First-principles data

crystal & system & functional & remark & result \\
\hline
amorphous ZnSnO3 & reaction Sn-O + H2 → Sn-H + H-O of one molecule with one Sn-O bond, at one 2.18 Å bond picked as typical, with the attacked Sn bonded to 6 O, and the leaving O to 1 Zn and 2 Sn at angles of 96° and 118° to the bond & r2SCAN+rVV10 & this method missed its lab check on reaction energies; a learned potential made the glass; the search is unsure in glasses with a metal; reducing the cations instead may be far more favourable; the molecule falls apart with no barrier & free energy change of the reaction at 25 °C with every gaseous species at 1 bar 1.79 eV; free energy change of the reaction at 400 °C with every gaseous species at 1 bar 2.29 eV; free energy change of the reaction at 900 °C with every gaseous species at 1 bar 2.97 eV \\
adsorbate-free Al(111) surface & ordered monolayer of the carboxylic acid C13H26O2 (R-COOH → RCOO* + ½ H2, R = dodecyl), 4.84 molecules per square nanometre, with 1 in the computational cell & r2SCAN+rVV10 on rev-vdW-DF2 geometries & not checked against measurements; a thicker slab binds a little more weakly & ΔE$_{rxn}$ per molecule (vs uncoated surface + gas, negative if favourable) -2.73 eV \\
clean Si0.25Ge0.75(001)-2×1 & band of the antisymmetric As-H stretch of AsH2 bonded to Si (one mode per cell) at the reacting site after the step AsH3(g) → AsH2* + H* (at the two atoms of one dimer (bare Si and bare Si)), 2.5 nm² cell & GGA-PBEsol & the product may have lower forms & harmonic vibrational wavenumber ν̃ 2078 cm⁻¹ \\
NH$_{3}$* → NH$_{2}$* + H* on Rh(211) at an hfac precoverage of 1.7 nm⁻² & 1.78 nm² cell, hfac: hexafluoroacetylacetonate & rev-vdW-DF2 & the layer has a lower arrangement that the search missed; the search may have missed a lower arrangement of the layer & TS N···H distance (bond cleavage) 1.45 Å; magnitude of the imaginary vibrational wavenumber at the saddle point, slab kept rigid 1094 cm⁻¹; q$_{ads}$(TS), net Bader charge 0.02 e; ΔE$_{ZPE}$‡ for the forward reaction -0.18 eV \\